trigonal CdMnS$_2$ (P3m1) | r2SCAN meta-GGA | net moment 0.00 μB/atom
rhombohedral KVSe$_2$ (R$\bar{3}$m) | r2SCAN meta-GGA (remark: the magnetic order is undecided) | net moment 0.50 μB/atom
monoclinic Hf$_2$NbO$_5$N (Cc) | HSE06 hybrid DFT | net moment 0.00 μB/atom
tetragonal Ca$_4$SbAsO (P4/nmm) | r2SCAN+rVV10 | net moment 0.00 μB/atom
tetragonal Ce$_2$RhIn$_8$ (P4/mmm) | DFT (PBE) | net moment 0.17 μB/atom
triclinic Na$_3$BiO$_3$ (P$\bar{1}$) | DFT (PBE) | net moment 0.00 μB/atom
rhombohedral La$_2$Ir$_5$B$_2$ (R$\bar{3}$m) | r2SCAN meta-GGA | net moment 0.00 μB/atom
orthorhombic KCuTe$_2$ (Cccm) | r2SCAN meta-GGA | net moment 0.00 μB/atom